1. clean Pt(111), one impact of a neutral 14.3 eV Xe atom, 45° off-normal incidence, aimed along a line 1.59 Å from one top-layer Pt atom and 1.69 Å from another, substrate temperature 0 K, depths relative to the highest substrate atom, negative above it: r2SCAN molecular dynamics (remark: one trajectory, not a mean) instantaneous separation r between the projectile and its nearest neighbour at 1.3 fs 4.43 angstrom, instantaneous separation r between the projectile and its nearest neighbour at 16.5 fs 3.90 angstrom, instantaneous separation r between the projectile and its nearest neighbour at 30.6 fs 3.46 angstrom, instantaneous separation r between the projectile and its nearest neighbour at 44.8 fs 3.10 angstrom, instantaneous separation r between the projectile and its nearest neighbour at 59.1 fs 2.65 angstrom, instantaneous separation r between the projectile and its nearest neighbour at 74 fs 2.21 angstrom
2. monoclinic HfO2(-111) after fluorination to a coverage of 18.3 F/nm², one impact of a neutral 15 eV Ar atom, incident along the normal, aimed at a point 0.1 Å from the highest atom, which is F, on a line that passes 0.08 Å from F 1.8 Å above the top and 0.69 Å from Hf at the top, slab at 0 K, depths below the host's highest atom, negative above it: r2SCAN molecular dynamics (remark: one trajectory, not a mean) instantaneous separation r between the projectile and its nearest neighbour at 108.1 fs 3.67 angstrom
3. bare W(110), one impact of a neutral 15 eV Ar atom, incident along the normal, on a line that passes 0.87 Å from W at the top and 0.84 Å from W 2.1 Å below the top, slab at 0 K, depths below the host's highest atom, negative above it: r2SCAN molecular dynamics (remark: one trajectory, not a mean) instantaneous separation r between the projectile and its nearest neighbour at 1.3 fs 4.28 angstrom, instantaneous separation r between the projectile and its nearest neighbour at 8.9 fs 3.65 angstrom, instantaneous separation r between the projectile and its nearest neighbour at 16.6 fs 3.02 angstrom, instantaneous separation r between the projectile and its nearest neighbour at 24.4 fs 2.40 angstrom, instantaneous separation r between the projectile and its nearest neighbour at 32.9 fs 1.84 angstrom, instantaneous separation r between the projectile and its nearest neighbour at 37 fs 1.72 angstrom
4. F/Si(100) at a coverage of 13.5 atoms/nm² (starting from the clean p(2×2) buckled-dimer surface), one impact of a neutral 25 eV Ar atom, incident along the normal, on a line that passes 1.99 Å from F 0.9 Å above the top and 1.23 Å from F 0.2 Å below the top, slab at 0 K, depths below the host's highest atom, negative above it: r2SCAN molecular dynamics (remark: one trajectory, not a mean) instantaneous separation r between the projectile and its nearest neighbour at 32.7 fs 1.93 angstrom, instantaneous separation r between the projectile and its nearest neighbour at 40.5 fs 2.08 angstrom, instantaneous separation r between the projectile and its nearest neighbour at 89.6 fs 2.39 angstrom, instantaneous separation r between the projectile and its nearest neighbour at 161.6 fs 2.52 angstrom, instantaneous separation r between the projectile and its nearest neighbour at 215.6 fs 3.36 angstrom, instantaneous separation r between the projectile and its nearest neighbour at 269.6 fs 3.59 angstrom
5. graphite(0001) slab, one impact of a neutral 30 eV Ar atom, normal incidence, impact parameters 0.08 and 1.36 Å to two top-layer C atoms, slab at 0 K, depth measured from the topmost host atom, positive inward: r2SCAN molecular dynamics (remark: one trajectory, not a mean) instantaneous separation r between the projectile and its nearest neighbour at 69 fs 2.01 angstrom, instantaneous separation r between the projectile and its nearest neighbour at 82.2 fs 2.53 angstrom, instantaneous separation r between the projectile and its nearest neighbour at 93.3 fs 3.40 angstrom
6. Mo(110), with half a layer of O in threefold hollows (2×1), one impact of a neutral 25 eV Ar atom, incident along the normal, aimed at a point 0.1 Å from the highest Mo atom, on a line that passes 1.77 Å from O 1.1 Å above the top and 1.78 Å from O 1.1 Å above the top, slab at 0 K, depths below the host's highest atom, negative above it: r2SCAN molecular dynamics (remark: one trajectory, not a mean) instantaneous separation r between the projectile and its nearest neighbour at 1.2 fs 3.55 angstrom, instantaneous separation r between the projectile and its nearest neighbour at 7.1 fs 3.00 angstrom, instantaneous separation r between the projectile and its nearest neighbour at 13 fs 2.51 angstrom, instantaneous separation r between the projectile and its nearest neighbour at 19.1 fs 2.15 angstrom, instantaneous separation r between the projectile and its nearest neighbour at 27.8 fs 1.60 angstrom, instantaneous separation r between the projectile and its nearest neighbour at 29.3 fs 1.58 angstrom
7. NH2/NH-terminated amorphous Si3N4 after structural rearrangement, one impact of a neutral 25 eV Ar atom, θ = 0° from the surface normal, impact parameter b = 1.12 Å (N, depth 4.2 Å) and 0.41 Å (Si, depth 5.2 Å), T_slab = 0 K, depth = 0 at the topmost host atom, negative above: r2SCAN molecular dynamics (remark: one trajectory, not a mean; a learned potential made the glass) instantaneous separation r between the projectile and its nearest neighbour at 37.5 fs 1.89 angstrom, instantaneous separation r between the projectile and its nearest neighbour at 41.9 fs 1.86 angstrom, instantaneous separation r between the projectile and its nearest neighbour at 71.9 fs 2.23 angstrom, instantaneous separation r between the projectile and its nearest neighbour at 127.4 fs 1.99 angstrom, instantaneous separation r between the projectile and its nearest neighbour at 184.4 fs 2.17 angstrom, instantaneous separation r between the projectile and its nearest neighbour at 233.9 fs 3.13 angstrom